At the r2SCAN meta-GGA level, an O atom (bonded to 3 In and 1 Zn; 3.86 Å from the defect) at interstitial H (charge +1; as a hydroxyl; nearest metals Zn at 2.5 Å, In at 2.7 Å, In at 2.8 Å, In at 2.8 Å and In at 3.4 Å) in amorphous phase of In-Ga-Zn-O with 10:1:1 cation stoichiometry (remark: not checked against measurements; a learned potential made the glass; without the cell's charged background, about 0.2 eV higher per unit of positive charge; with the core hole its sign may differ) shows an O 1s BE shift (initial state only) vs. mean O BE of the defect-free film of -0.44 eV and an initial-state O 1s core-level binding energy shift relative to the same atom in the defect-free structure of 0.03 eV.
According to transition-state theory on HSE06-D3(BJ)//r2SCAN+rVV10, the reaction CH3* + H* → CH2* + H2(g) (elimination from an adsorbed fragment; the group's H leaves with the other site's H) at two neighbouring top atoms (In-CH3 and In-H) on otherwise H-covered InN(0001) (H on three top atoms in four, 1.30 nm² cell) (remark: not checked against measurements) has a common logarithm of the reaction rate constant over the barrier (s⁻¹) at T = 400 °C of -5.1, a common logarithm of the reaction rate constant over the barrier (s⁻¹) at T = 550 °C of -2.1 and a common logarithm of the reaction rate constant over the barrier (s⁻¹) at T = 700 °C of 0.0.
According to r2SCAN meta-GGA, a Zn atom (bonded to 4 O; 3.69 Å from the defect) at interstitial H (charge +1; as a hydroxyl; nearest metals Zn at 2.4 Å, Zn at 2.4 Å, Zn at 2.6 Å, In at 2.6 Å and In at 2.9 Å) in In-Zn-O in the amorphous phase (In:Zn at. ratio 1:3) (remark: such values missed their lab check; a learned potential made the glass) has a nuclear quadrupole coupling constant C_Q of ⁶⁷Zn of 18.0 MHz and an asymmetry parameter of the nuclear quadrupole interaction of 0.89.
At the HSE06 hybrid DFT level, a nearest-neighbor S$_{\mathrm{N}}$–O$_{\mathrm{N}}$ pair in wurtzite gallium nitride [P6$_{3}$mc, no. 186] (M$_{tot}$ = 1 μ_B at q = +1, M$_{tot}$ = 0 μ_B at q = 0) (remark: one charge is never the lowest (negative U); the pair isn't bound at some charges; one vibration describes it poorly; from an extrapolated curve; such values missed their lab check) shows a Huang–Rhys factor for lattice relaxation after the charge-state change +1 → 0, evaluated in charge state 0 of 30.
According to r2SCAN on r2SCAN+rVV10 geometries, one N2 molecule in amorphous InGaZnO4 (at one cell's bottleneck, centred 1.98 Å from the nearest atom of the undisturbed glass, closest contact N to O 1.60 Å) (remark: not checked against measurements; a learned potential made the glass; bonds of the glass change; the gas reacts beyond the saddle; the gas is partly an ion, which semilocal DFT favours; a lower path may be missing) has an energy barrier for permeation from the gas phase to the highest saddle point on the most favourable path through the glass of 4.02 eV and a diffusion activation energy E$_{D}$ (maximum along the most favourable pathway through the glass, measured from the most stable site) of 2.54 eV.
At the DFT (PBEsol) level, decohesion at a (0001) layer of lanthanum atoms substituting for cobalt in cobalt [P6$_{3}$/mmc, no. 194] (4.78 La atoms/nm² (1 per 4 primitive surface cells), charge-neutral supercell, cleaved between atomic layers 1.98 Å apart) shows a rigid decohesion energy at an opening of 2.2 Å of 3.407 J/m² and a decohesion energy for complete rigid separation of 3.759 J/m².
According to r2SCAN meta-GGA, an In atom (bonded to 5 O; 3.11 Å from the defect) at an O vacancy holding two H (charge 0; as two H on metals; the missing O was bonded to 3 In; nearest metals In at 1.9 Å, In at 2.1 Å, In at 2.3 Å, In at 3.1 Å and Ga at 3.4 Å) in amorphous phase of In-Ga-Zn-O with 2:1:1 cation stoichiometry (remark: such values missed their lab check, which had only other elements; a learned potential made the glass) has a C_Q(¹¹⁵In) of 80 MHz and an asymmetry parameter of the nuclear quadrupole interaction of 0.64.
At the optB86b-vdW on r2SCAN geometries level, Al migration by the vacancy mechanism in RuSi [Pm-3m] (on Si's site, paired with a vacancy of Si) (remark: not checked against measurements) shows an E$_{b}$(solute–vacancy), with E$_{b}$ > 0 for attraction of -0.05 eV.
According to PBEsol ΔSCF on r2SCAN+rVV10 geometries, a Cl atom (bonded to Cl) of intact adsorbed Cl2 on bare β-Si$_{3}$N$_{4}$ (0001) surface (at a coverage of 0.67/nm²) (remark: its lab check passed, but had no case like this; the surface is metastable, as it has a lower form; at best metastable, as a reacted form is lower; less sure, as electrons probably drifted into a level that the hole pulls down) has a Cl 2p3/2 core-level binding energy (CLBE, from the surface's pre-adsorption vacuum level, aligned to one measured peak) of 204.39 eV.
According to r2SCAN+rVV10, a top Sn atom (originally bonded to 6 F) carrying 2 NH2 (the surface has 2 F fewer) on SnF4(001) (1.65 nm² cell) has a net Bader charge on the Sn atom of 2.66 e, a summed ligand Bader charge of -0.82 e, an outward displacement Δz of the tin atom of 0.20 Å, a minimum Sn-surface bond length of 2.10 Å and a number of bonds anchoring the tin atom to the surface that remain of 2.
At the HSE06 on r2SCAN geometries level, an O atom (bonded to 2 Ga and 2 Zn; 2.77 Å from the defect) at interstitial H (charge +1; as a hydroxyl; nearest metals Zn at 2.3 Å, Ga at 2.4 Å, Ga at 2.9 Å, Zn at 3.0 Å and Ga at 3.1 Å) in Ga-Zn-O in the amorphous phase (Ga:Zn at. ratio 2:1) (remark: such values missed their lab check; a learned potential made the glass; includes a lasting rearrangement of the glass) shows a ¹⁷O NMR quadrupolar coupling parameter C_Q of 2.45 MHz.
According to r2SCAN+rVV10, the reaction Si-OH + H2S → Si-SH + H2O of one molecule with one Si-OH bond in amorphous SiO$_{2}$ with one OH group per six Si atoms (Si$_{36}$O$_{75}$H$_{6}$ model) (at one 1.62 Å bond picked as typical, with the attacked Si bonded to 4 O, and the leaving O to 1 H and 1 Si at an angle of 114° to the bond, in the product) (remark: the glass is a bond-switching model) has a net atomic charge on the attacked Si (Bader) of 3.13 e and a Bader charge q of the S from the incoming molecule of -0.66 e.